Computed values

A neutral aluminum-on-magnesium antisite defect in MgRh2Al (space group P4/mmm) (32-atom supercell, referenced to the pure elements) was studied in PET-OMAD-S (machine-learned potential), where its formation enthalpy equals -1.42 eV.
A neutral native bismuth interstitial in NiIn6Bi2 (space group P31m) (27-atom supercell, referenced to the pure elements) was studied in AM05 (remark: doubtful: it includes the strain energy of another functional's geometry), where its formation enthalpy equals 0.28 eV.
Within PET-OMat-S (machine-learned potential), a neutral Te vacancy in Rb2KTeH (space group P4/mmm) (40-atom cell, from the pure elements) is found to have a formation enthalpy of 3.69 eV.
A neutral vacancy on the zinc sublattice in SrCa2Zn2Ga2 (space group R-3m) (28-atom supercell, referenced to the pure elements) was studied in vdW-DF3-opt2 (remark: doubtful: it includes the strain energy of another functional's geometry), where its formation enthalpy equals 1.19 eV.
Within r2SCAN+rVV10, a neutral Cd vacancy (next to 4 Se) in Cd5S2Se3 (space group I-4m2) (30-atom cell, from the pure elements) is found to have a formation enthalpy of 3.95 eV.
A neutral Li interstitial in BaMg2As2 (space group I4/mmm) (45-atom cell, from the pure elements) was studied in r2SCAN+D3(BJ)-ATM (remark: doubtful), where its formation enthalpy equals 1.29 eV.
Within r2SCAN meta-GGA, a neutral vacancy on the rhodium sublattice in PuRh2 (space group Fd-3m) (24-atom simulation cell, Pu-rich chemical potentials) (remark: doubtful: it includes the strain energy of another functional's geometry) is found to have a formation enthalpy of 0.23 eV.
A neutral Tl vacancy in TlGaF6 (space group R-3) (32-atom cell, from the pure elements) was studied in DFT (PBEsol), where its formation enthalpy equals 10.92 eV.
Within PET-OMat-S (machine-learned potential), a neutral vacancy on the barium sublattice (next to 4 Pd and 8 Sn) in Ba2PdSn3 (space group Fmmm) (24-atom supercell, referenced to the pure elements) is found to have a formation enthalpy of 2.88 eV.
A neutral vacancy on the zinc sublattice in CdZn2Se3 (space group I-4m2) (30-atom supercell, referenced to the pure elements) was studied in r2SCAN meta-GGA, where its formation enthalpy equals 3.80 eV.
Within r2SCAN meta-GGA, a neutral vacancy on the hafnium sublattice (14-fold site) in Hf3Rh4In (space group R-3m) (32-atom supercell, referenced to the pure elements) is found to have a formation enthalpy of 2.48 eV.
Within rev-vdW-DF2, the neutral hydrogen interstitial in Cu4Al3 (space group R-3) (28-atom simulation cell, Al-rich chemical potentials) (remark: doubtful: it includes the strain energy of another functional's geometry) is found to have a formation enthalpy of 1.36 eV.
The neutral oxygen interstitial in CaSiF6 (space group R-3) (32-atom supercell, referenced to the pure elements) was studied in r2SCAN+D3(BJ)-ATM, where its formation enthalpy equals 2.64 eV.
Within r2SCAN meta-GGA, a neutral vacancy on the iron sublattice in YNb2Fe2 (space group I4/mmm) (25-atom supercell, referenced to the pure elements) (remark: doubtful) is found to have a formation enthalpy of 1.07 eV.
Within r2SCAN+D3(BJ)-ATM, a neutral vacancy on the antimony sublattice in KSb4F13 (space group I-4) (36-atom supercell, referenced to the pure elements) (remark: doubtful: it includes the strain energy of another functional's geometry) is found to have a formation enthalpy of 4.00 eV.
Within r2SCAN meta-GGA, a neutral Ga vacancy (site 2 of 2) in GaAlSb2 (space group P-4m2) (48-atom cell, from the pure elements) (remark: doubtful) is found to have a formation enthalpy of 2.55 eV.
Within DFT (PBEsol), a neutral vacancy on the chromium sublattice in KFeCr2O8 (space group C2/m) (36-atom supercell, referenced to the pure elements) (remark: not the ground state) is found to have a formation enthalpy of 8.40 eV.
A neutral vacancy on the gold sublattice in Pt5AuZn2 (space group Pbam) (32-atom supercell, referenced to the pure elements) was studied in r2SCAN meta-GGA, where its formation enthalpy equals 1.10 eV.
A neutral vacancy on the sulfur sublattice (site 3 of 3) in MoVS3Te (space group P-6m2) (36-atom supercell, referenced to the pure elements) was studied in rVV10, where its formation enthalpy equals 1.37 eV.
A neutral arsenic-on-phosphorus antisite defect (site 3 of 4) in Ga6P4AsSb (space group P3m1) (36-atom supercell, referenced to the pure elements) was studied in r2SCAN meta-GGA, where its formation enthalpy equals 0.09 eV.
Within WC, a neutral vacancy on the silicon sublattice (site 4 of 4) in Ti4RuNi3Si4 (space group Pm) (24-atom supercell, referenced to the pure elements) (remark: doubtful: it includes the strain energy of another functional's geometry) is found to have a formation enthalpy of 3.92 eV.
Within SevenNet-0 (machine-learned potential), a neutral Ag vacancy (5-fold site) in Ba2YAg3Bi4 (space group P-4m2) (30-atom cell, from the pure elements) (remark: doubtful: it relaxed to a cell whose proportions differ from the given one's by over 8%) is found to have a formation enthalpy of -0.21 eV.
Within HSE06 hybrid DFT, a neutral vacancy on the hafnium sublattice in HfZrTaSi6 (space group P2) (36-atom supercell, referenced to the pure elements) (remark: doubtful: it includes the strain energy of another functional's geometry) is found to have a formation enthalpy of 4.72 eV.
A neutral vacancy on the rhenium sublattice (4-fold site) in Mo2Re2S5Te3 (space group Pm) (48-atom supercell, referenced to the pure elements) was studied in MS-B86bl (remark: doubtful: it includes the strain energy of another functional's geometry), where its formation enthalpy equals 1.26 eV.
Within HSE06 hybrid DFT, a neutral Co vacancy in Ca2CoNi3P4 (space group P-4m2) (40-atom cell, from the pure elements) (remark: doubtful: it includes the strain energy of another functional's geometry) is found to have a formation enthalpy of 1.27 eV.
The neutral hydrogen interstitial in HfSn3O8 (space group Immm) (24-atom supercell, referenced to the pure elements) was studied in r2SCAN meta-GGA, where its formation enthalpy equals 1.61 eV.
Within HSE06 hybrid DFT, a neutral Cs vacancy (7-fold site) in Cs2Se2O5 (space group P1) (27-atom cell, from the pure elements) (remark: doubtful: it includes the strain energy of another functional's geometry) is found to have a formation enthalpy of 5.10 eV.
A neutral S vacancy (site 3 of 3) in Ca2SnS4 (space group Ama2) (28-atom cell, from the pure elements) was studied in LAK (remark: doubtful: it includes the strain energy of another functional's geometry), where its formation enthalpy equals 1.40 eV.
A neutral Ge vacancy (site 3 of 7) in Sn3Ge7 (space group Imm2) (30-atom cell, Sn-rich) was studied in MACE-MPA-0 (machine-learned potential), where its formation enthalpy equals 1.76 eV.
Within HSE06 hybrid DFT, a neutral vacancy on the vanadium sublattice in Ti2VO6 (space group P4_2/mnm) (36-atom supercell, referenced to the pure elements) (remark: doubtful: it includes the strain energy of another functional's geometry) is found to have a formation enthalpy of 11.43 eV.
Within MS-PBEl, a neutral titanium-on-cobalt antisite defect (site 2 of 3) in Ti2WCo9 (space group R3m) (36-atom supercell, referenced to the pure elements) (remark: doubtful: it includes the strain energy of another functional's geometry) is found to have a formation enthalpy of 0.22 eV.
Within r2SCAN+rVV10, a neutral vacancy on the platinum sublattice (next to 5 Cu, 1 Ni and 6 Pt) in Pt3NiCu4 (space group Amm2) (32-atom supercell, referenced to the pure elements) (remark: doubtful: it includes the strain energy of another functional's geometry) is found to have a formation enthalpy of 1.58 eV.